Computed values

The O(i)–Ga(Ge) complex in Ge (germanium) (charge -1, at the measured lattice, C1 point symmetry with approximate Cs) was studied in r²SCAN, where its O–Ge separation averaged over 2 neighbours of the defect's oxygen atom (64-site supercell, single-k-point sampling) equals 1.784 Å and its net spin magnetic moment equals 0 Bohr magnetons.